Nb5Sr2O9 (space group P4/mmm, no. 123)
functional: r²SCAN+rVV10, for the best-conducting or the mean polarisation
remark: above a zero of ε1 at 0.90 eV that is too damped to count
energy of the lowest plasmon for the best-conducting or the mean polarisation: 13.41 eV

CaSb2Te4 (space group R-3m, no. 166)
functional: HSE06+D3
calculated least direct gap: 0.66 eV
calculated band gap with spin-orbit coupling: 0.20 eV
density: 6.16 g/cm³
energy above competing phases: 47 meV/atom

PtTeBr2 (space group P-1)
functional: r²SCAN+rVV10
formation energy: -0.4 eV per atom

La2Be2O5 (space group C2/c)
functional: Boltzmann equation in r²SCAN
share of the lattice thermal conductivity that is tunnelling between modes at 300 K by the Boltzmann equation in r2SCAN: 20.88 %
ratio of the lattice thermal conductivity in r2SCAN at 300 K in the best direction to that in the worst: 1.16
lattice thermal conductivity in r2SCAN at 300 K in the worst direction: 2.61 W/(m K)
mean width of the phonons, as a share of their frequency, in r2SCAN at 300 K: 3.2 %
mean lattice thermal conductivity at 300 K by the Boltzmann equation in r2SCAN: 2.84 W/(m K)
measured: thermal conductivity 4.7 W/(m K) (monoclinic, single crystal)